With rev-vdW-DF2, we obtain for the band of the antisymmetric Mo-O stretch of O bonded to Hf and Mo (one mode per cell) at the reacting site after the step O-MoO2Cl* + H2O → O-MoO2(OH)* + HCl (earlier: MoO2Cl2 binds at O-H and loses Cl as HCl) on hydroxylated monoclinic HfO2(-111) with terminal and bridging OH densities of 2.3 and 2.3 nm⁻² respectively (computational cell 1.3 nm² in area) (remark: the product may have lower forms) a mean bond distance of the stretching bonds of 1.798 Å.
With r2SCAN+rVV10, we obtain for the band of the symmetric C-H stretch of CH3 bonded to Si (one mode per cell) at the reacting site after the step SiHMe3 → SiMe3* + H* on adsorbate-free Ru(0001) (computational cell 1.0 nm² in area) (remark: the product may have lower forms) a mean bond distance of the stretching bonds of 1.095 Å and a k_∥ (Cartesian, interatomic, along the bond) of 29.9 eV/Å².
Calculations on the band of the Hf-O stretch of OH bonded to Hf (mixed with the antisymmetric Hf-O stretch of O bonded to two Hf; one mode per cell) at the reacting site after the step Hf-O-H* + HfCl4 → Hf-O-HfCl3* + HCl (earlier: HfCl4 binds at O-H and loses Cl as HCl, then H2O replaces the grafted group's Cl with OH, releasing HCl (three times)) on α-cristobalite SiO2(101) with 4.9 single silanols per nm² (1.6 nm² cell) with r2SCAN+rVV10 (remark: the product may have lower forms) yield a mean bond distance of the stretching bonds of 1.959 Å and a k_∥ (Cartesian, interatomic, along the bond) of 20.3 eV/Å².
Calculations on the band of the less bonded N-H stretch of hydrogen-bonded NH2 bonded to Hf and Si (one mode per cell) at the reacting site after the step N-H* + HfCl4 → N-HfCl3* + HCl on β-phase Si3N4 (0001) surface with areal densities of 6.0 NH2/nm² and 6.0 NH/nm² (computational cell 1.5 nm² in area) with PBEsol (remark: the product may have lower forms) yield a mean bond distance of the stretching bonds of 1.029 Å.